Simulation summary

Calculations on monoclinic CuK$_2$O$_6$Pt$_2$ (C2/m, no. 12) with r2SCAN yield an electron mass (along a) of 21 m_e and an electron mass (along b) of 29 m_e. Calculations on monoclinic F$_4$Fr$_2$O$_2$Ru (C2/m, no. 12) with r2SCAN yield an electron mass (along b) of 2.4 m_e and an electron mass (at 8° from c) of 21 m_e. With r2SCAN+U+rVV10, we obtain for monoclinic Cl$_2$Mn$_5$O$_{12}$Te$_4$ (P2$_1$/c, no. 14) an electron mass (along b) of 1.3 m_e, an electron mass (at 2° from the normal to the ab plane) of 2.0 m_e and an electron mass (at 2° from a) of 8.1 m_e. Calculations on tetragonal N$_5$NpRa$_4$ (I4, no. 79) with r2SCAN yield an electron mass (in the ab plane) of 4.1 m_e and an electron mass (along c) of 8.1 m_e. With r2SCAN, we obtain for La4Zr3O12 (P-1) an electron mass (at 20° from b) of 1.5 m_e, an electron mass (at 10° from [011]) of 2.3 m_e and an electron mass (at 5° from a) of 16 m_e. With r2SCAN+rVV10, we obtain for tetragonal BaSe$_4$TiZn (P4/nbm, no. 125) an electron mass (in the ab plane) of 2.1 m_e and an electron mass (along c) of 0.79 m_e. Calculations on trigonal Np$_2$O$_9$Rb$_3$Sc (P$\bar{3}$m1, no. 164) with r2SCAN yield an electron mass (in the ab plane) of 3.7 m_e and an electron mass (along c) of 12 m_e. Calculations on monoclinic LuO$_8$RbSe$_2$ (C2/m, no. 12) with r2SCAN yield an electron mass (along b) of 0.51 m_e, an electron mass (at 7° from a) of 0.62 m_e and an electron mass (at 7° from the normal to the ab plane) of 0.74 m_e. Calculations on tetragonal BaCoCuO$_5$Y (P4mm, no. 99) with r2SCAN+U yield an electron mass (in the ab plane) of 0.68 m_e. With r2SCAN+U, we obtain for triclinic Co$_2$O$_{24}$P$_6$Ti$_3$V (P1, no. 1) an electron mass (at 8° from [111]) of 11 m_e and an electron mass (at 3° from [01−1]) of 47 m_e. Calculations on monoclinic MnN$_6$P$_2$Pa (C2/c, no. 15) with r2SCAN yield an electron mass (at 25° from the normal to the ab plane) of 2.0 m_e, an electron mass (along b) of 6.4 m_e and an electron mass (at 2° from [10−1]) of 9.3 m_e. Calculations on orthorhombic Bi$_2$Rb$_3$Sc (Ibam, no. 72) with r2SCAN+rVV10 yield an electron mass (along a) of 0.31 m_e, an electron mass (along c) of 0.33 m_e and an electron mass (along b) of 0.39 m_e. Calculations on Ta2O5 (Cm) with r2SCAN yield an electron mass (along b) of 2.5 m_e, an electron mass (at 13° from c) of 3.3 m_e and an electron mass (at 13° from the normal to the bc plane) of 5.8 m_e. Calculations on rhombohedral BiCd$_2$O$_6$Pa (R3, no. 146) with r2SCAN yield an electron mass (in the ab plane) of 7.7 m_e and an electron mass (along c) of 16 m_e. Calculations on triclinic BaHfSe$_3$ (P$\bar{1}$, no. 2) with r2SCAN+rVV10 yield an electron mass (at 11° from the normal to the bc plane) of 0.16 m_e, an electron mass (at 12° from b) of 0.30 m_e and an electron mass (at 21° from c) of 0.76 m_e. Calculations on KAgCO3 (Ibca) with r2SCAN yield an electron mass (along c) of 1.6 m_e, an electron mass (along b) of 2.6 m_e and an electron mass (along a) of 4.9 m_e. Calculations on monoclinic CrNp$_2$Rb$_3$S$_6$ (C2/m, no. 12) with r2SCAN+rVV10 yield an electron mass (along a) of 2.1 m_e and an electron mass (along b) of 4.6 m_e. Calculations on rhombohedral CsCuK$_4$Sb$_2$ (R$\bar{3}$m, no. 166) with r2SCAN+rVV10 yield an electron mass (in the ab plane) of 0.25 m_e and an electron mass (along c) of 0.23 m_e. Calculations on La2AgPdO6 (P-1) with r2SCAN yield an electron mass (at 21° from [110]) of 2.5 m_e, an electron mass (at 20° from c) of 3.1 m_e and an electron mass (at 7° from [1−10]) of 12 m_e. With r2SCAN, we obtain for monoclinic F$_6$Sr$_2$Zn (P2$_1$/c, no. 14) an electron mass (at 12° from [10−1]) of 0.54 m_e, an electron mass (at 21° from [101]) of 0.55 m_e and an electron mass (along b) of 0.56 m_e. Calculations on Tl2CdSnTe4 (I-42m) with r2SCAN+rVV10 yield an electron mass (in the ab plane) of 0.24 m_e and an electron mass (along c) of 0.18 m_e. With r2SCAN, we obtain for KSmPdO$_3$ (#12) an electron mass (along b) of 0.18 m_e and an electron mass (at 10° from a) of 28 m_e. With r2SCAN+rVV10, we obtain for Cs2PaSe3 (C2/m) an electron mass (at 5° from a) of 6.8 m_e, an electron mass (at 5° from the normal to the ab plane) of 8.3 m_e and an electron mass (along b) of 15 m_e. With r2SCAN+rVV10, we obtain for LaAgTeSe (P21/c) an electron mass (at 14° from [101]) of 0.22 m_e, an electron mass (along b) of 0.39 m_e and an electron mass (at 22° from [10−1]) of 1.4 m_e.